Task: estimate the harmonic transition-state theory on rev-vdW-DF2 result for the reaction AlH(N(CH3)2)2* → AlH(N(CH3)2)* + N(CH3)2* on Al-terminated Al3Ti(110) (remark: this method missed its lab check on barriers).
Answer: decadic logarithm of the forward rate coefficient in s⁻¹ at 200 °C 3.6, decadic logarithm of the forward rate coefficient in s⁻¹ at 300 °C 5.5, decadic logarithm of the forward rate coefficient in s⁻¹ at 400 °C 6.7, 300 °C reverse rate constant per site at unit coverages, log10(k/s⁻¹) 6.4 and log10 γ at 300 °C, γ = reaction probability per gas-surface collision 0.0

Task: estimate the harmonic transition-state theory on rev-vdW-DF2 result for the surface step Ir(C₂H₄)(acac)* → Ir(C₂H₄)* + acac* on the Ir(211) surface (acac: acetylacetonate) (remark: this method missed its lab check on barriers).
Answer: decadic logarithm of the forward rate coefficient in s⁻¹ at 200 °C 7.9, decadic logarithm of the forward rate coefficient in s⁻¹ at 300 °C 8.7, decadic logarithm of the forward rate coefficient in s⁻¹ at 400 °C 9.2 and 300 °C reverse rate constant per site at unit coverages, log10(k/s⁻¹) 3.5

Q: What does harmonic transition-state theory on rev-vdW-DF2 give for PO* → O* + P* on Ru(0001) (remark: this method missed its lab check on barriers)?
A: The decadic logarithm of the forward rate coefficient in s⁻¹ at 200 °C is 4.8, the decadic logarithm of the forward rate coefficient in s⁻¹ at 300 °C is 6.2, the decadic logarithm of the forward rate coefficient in s⁻¹ at 400 °C is 7.1 and the 300 °C reverse rate constant per site at unit coverages, log10(k/s⁻¹) is -0.4.

Task: estimate the harmonic transition-state theory on r²SCAN+rVV10//rev-vdW-DF2 result for the reaction SiClOH* → OH* + SiCl* on Mo/Si-terminated tetragonal MoSi2(110) (remark: the same calculation in rev-vdW-DF2 missed its lab check on barriers).
Answer: decadic logarithm of the forward rate coefficient in s⁻¹ at 200 °C 2.7, decadic logarithm of the forward rate coefficient in s⁻¹ at 300 °C 4.3, decadic logarithm of the forward rate coefficient in s⁻¹ at 400 °C 5.4 and 300 °C reverse rate constant per site at unit coverages, log10(k/s⁻¹) 5.5

Q: What does harmonic transition-state theory on RPBE//rev-vdW-DF2 give for the surface reaction TaCl₅* + SiCl₃* ⟶ TaCl₄* + SiCl₄* on the Si-terminated TaSi₂(10-12) slab (remark: the surface itself rearranges; the barrier may be far too high, as the path may not begin at the reactant's lowest pose; further bonds break past the saddle)?
A: The log10 of the forward rate constant in site⁻¹ s⁻¹ at 200 °C and unit coverages is -10.1, the log10 of the forward rate constant in site⁻¹ s⁻¹ at 300 °C and unit coverages is -6.2, the log10 of the forward rate constant in site⁻¹ s⁻¹ at 400 °C and unit coverages is -3.5 and the 300 °C reverse rate constant per site at unit coverages, log10(k/s⁻¹) is -6.0.

Task: estimate the harmonic transition-state theory on optB88-vdW//rev-vdW-DF2 result for the reaction CHCCHC* → CCHCC* + H* on Co(0001) (remark: the same calculation in rev-vdW-DF2 missed its lab check on barriers).
Answer: decadic logarithm of the forward rate coefficient in s⁻¹ at 200 °C 2.2, decadic logarithm of the forward rate coefficient in s⁻¹ at 300 °C 4.2, decadic logarithm of the forward rate coefficient in s⁻¹ at 400 °C 5.6 and 300 °C reverse rate constant per site at unit coverages, log10(k/s⁻¹) 6.6

Q: What does harmonic transition-state theory on RPBE//rev-vdW-DF2 give for the reaction TiCl4* + Si* → TiCl3* + SiCl* on Si/Ti-terminated C54-TiSi2(131) (axes a < b < c) (remark: the barrier may be too low, as DFT didn't follow the whole path)?
A: The log10 of the forward rate constant in site⁻¹ s⁻¹ at 200 °C and unit coverages is 5.1, the log10 of the forward rate constant in site⁻¹ s⁻¹ at 300 °C and unit coverages is 6.4, the log10 of the forward rate constant in site⁻¹ s⁻¹ at 400 °C and unit coverages is 7.4 and the 300 °C reverse rate constant per site at unit coverages, log10(k/s⁻¹) is 0.9.

Q: What does harmonic transition-state theory on RPBE//rev-vdW-DF2 give for *MoO₂Br₂ + *H → *MoO₂Br + *HBr on Mo(110) (remark: only an estimate, as no saddle converged)?
A: The log10 of the forward rate constant in site⁻¹ s⁻¹ at 200 °C and unit coverages is -9.1, the log10 of the forward rate constant in site⁻¹ s⁻¹ at 300 °C and unit coverages is -5.0 and the log10 of the forward rate constant in site⁻¹ s⁻¹ at 400 °C and unit coverages is -2.0.

Task: estimate the harmonic transition-state theory on r²SCAN+rVV10//rev-vdW-DF2 result for the reaction star-C4* → CCC* + C* on Al-terminated Al3Ta(110) (star-C4: three bare carbon atoms around a fourth) (remark: the same calculation in rev-vdW-DF2 missed its lab check on barriers).
Answer: decadic logarithm of the forward rate coefficient in s⁻¹ at 200 °C 1.1, decadic logarithm of the forward rate coefficient in s⁻¹ at 300 °C 3.2, decadic logarithm of the forward rate coefficient in s⁻¹ at 400 °C 4.7 and 300 °C reverse rate constant per site at unit coverages, log10(k/s⁻¹) -1.7

Task: estimate the harmonic transition-state theory on RPBE//rev-vdW-DF2 result for the reaction Al(CH2CHCH2)(CH3)* → Al(CH2CHCH2)* + CH3* on Al/Ni-terminated NiAl(110).
Answer: decadic logarithm of the forward rate coefficient in s⁻¹ at 200 °C 5.6, decadic logarithm of the forward rate coefficient in s⁻¹ at 300 °C 6.8, decadic logarithm of the forward rate coefficient in s⁻¹ at 400 °C 7.7 and 300 °C reverse rate constant per site at unit coverages, log10(k/s⁻¹) 11.6

Q: What does harmonic transition-state theory on r²SCAN+rVV10//rev-vdW-DF2 give for the reaction Ti(CH3CH(CH3)O)(NH2)* → Ti(CH3CH(CH3)O)(NH)* + H* on N/Ti-terminated TiN(100) (remark: the same calculation in rev-vdW-DF2 missed its lab check on barriers; the barrier may be too low, as DFT didn't follow the whole path)?
A: The decadic logarithm of the forward rate coefficient in s⁻¹ at 200 °C is 4.9, the decadic logarithm of the forward rate coefficient in s⁻¹ at 300 °C is 6.3, the decadic logarithm of the forward rate coefficient in s⁻¹ at 400 °C is 7.3 and the 300 °C reverse rate constant per site at unit coverages, log10(k/s⁻¹) is 10.1.

Task: estimate the harmonic transition-state theory on optB88-vdW//rev-vdW-DF2 result for the reaction acac* + O* → CH3C(O)CHC(CH2)O* + OH* on Pt(111) (acac: acetylacetonate) (remark: the same calculation in rev-vdW-DF2 missed its lab check on barriers; the barrier may be too low, as DFT didn't follow the whole path).
Answer: log10 of the forward rate constant in site⁻¹ s⁻¹ at 200 °C and unit coverages 4.3, log10 of the forward rate constant in site⁻¹ s⁻¹ at 300 °C and unit coverages 5.8, log10 of the forward rate constant in site⁻¹ s⁻¹ at 400 °C and unit coverages 6.9 and 300 °C reverse rate constant per site at unit coverages, log10(k/s⁻¹) 3.7

Q: What does harmonic transition-state theory on rev-vdW-DF2 give for the reaction MoH(NH2)Cp2* → MoHCp2* + NH2* on Mo/N-terminated β-Mo2N(001) (remark: this method missed its lab check on barriers)?
A: The decadic logarithm of the forward rate coefficient in s⁻¹ at 200 °C is 6.9, the decadic logarithm of the forward rate coefficient in s⁻¹ at 300 °C is 8.0, the decadic logarithm of the forward rate coefficient in s⁻¹ at 400 °C is 8.8 and the 300 °C reverse rate constant per site at unit coverages, log10(k/s⁻¹) is 7.1.

Task: estimate the harmonic transition-state theory on RPBE//rev-vdW-DF2 result for Ta(NH)F₄* → Ta(HF)NF₃* on the N-terminated ε-TaN(10-11) surface.
Answer: decadic logarithm of the forward rate coefficient in s⁻¹ at 200 °C -0.5, decadic logarithm of the forward rate coefficient in s⁻¹ at 300 °C 2.0, decadic logarithm of the forward rate coefficient in s⁻¹ at 400 °C 3.8 and log10(k_−1/s⁻¹), reverse step, T = 300 °C 7.6

Task: estimate the harmonic transition-state theory on optB88-vdW//rev-vdW-DF2 result for EtCp–SiCl bond cleavage in adsorbed cyclo[C(CH₂CH₃)(SiCl)CHCHCHCH] on Si-terminated CoSi₂(111) (both fragments adsorbed) (remark: the same calculation in rev-vdW-DF2 missed its lab check on barriers).
Answer: decadic logarithm of the forward rate coefficient in s⁻¹ at 200 °C 5.0, decadic logarithm of the forward rate coefficient in s⁻¹ at 300 °C 6.7, decadic logarithm of the forward rate coefficient in s⁻¹ at 400 °C 7.9 and 300 °C reverse rate constant per site at unit coverages, log10(k/s⁻¹) 5.9

Task: estimate the harmonic transition-state theory on r²SCAN+rVV10//rev-vdW-DF2 result for H atom transfer from adsorbed CH₃CHCHC to the Al-terminated θ-CuAl₂(001) surface, leaving CH₃CCHC* (remark: the same calculation in rev-vdW-DF2 missed its lab check on barriers).
Answer: decadic logarithm of the forward rate coefficient in s⁻¹ at 200 °C 0.6, decadic logarithm of the forward rate coefficient in s⁻¹ at 300 °C 2.9 and decadic logarithm of the forward rate coefficient in s⁻¹ at 400 °C 4.4